First-principles data

PET-MAD-S 1.6 (machine-learned potential) gives Ga3PAs2 (Imm2) a G_H of 42.79 GPa and an E_VRH of 105.8 GPa.